r²SCAN run on Mg2CuF8 (C2/m) finished: average of the 8 shortest interatomic distances from the Mg site = 2.259 Å